Q: What does r2SCAN molecular dynamics give for the recoil ejection of SiHCl2 from the surface of hydrogen-terminated silicon (110) surface (one H per topmost atom) after uptake of 4.8 HCl per square nanometer (kick along the outward normal to the group SiHCl2 as a whole, which has 1 Si-Si bond to the surface and whose Si lies 1.91 Å below the highest atom, 1.25 nm² cell at 0 K, one trajectory after a recoil of 4.862 eV) (remark: may be off, as the trajectory didn't conserve energy well)?
A: The normal translational energy of SiHCl2 at t = 18.39 fs is 4.30 eV, the normal translational energy of SiHCl2 at t = 35.99 fs is 3.42 eV, the normal translational energy of SiHCl2 at t = 55.79 fs is 2.49 eV, the normal translational energy of SiHCl2 at t = 82.19 fs is 1.51 eV, the normal translational energy of SiHCl2 at t = 117.39 fs is 0.61 eV and the normal translational energy of SiHCl2 at t = 299.99 fs is 0.00 eV.